DFT results

| Crystal | Functional | C-Si separation at the saddle point for the dissociating bond [Å] | TS imaginary mode frequency with a frozen slab (absolute value) [1/cm] | Total net Bader charge of the adsorbed species in the TS geometry [e] | ΔZPE‡ (forward) [eV] |
|---|---|---|---|---|---|
| SiCl2CH3* decomposition to CH3* + SiCl2* on an Si-terminated IrSi(011) slab with axes labelled so that b < a < c | rev-vdW-DF2 | 2.28 | 145 | 0.07 | -0.03 |